DFT results

a 6-atom Sn cluster on bare Ge(100), with buckled dimers (p(2×2)), lowest flat-lying form
functional: r²SCAN+rVV10
remark: the flat form isn't level
shortest Sn-Sn bond length in the cluster: 3.08 Å
distance to the nearest surface Ge atom: 2.66 Å
sum of the Bader charges of the cluster atoms: 1.36 e
m_s of the cluster (Hirshfeld, net): 0.0 μB
E_adh, frozen free-cluster reference (positive = bound): 10.61 eV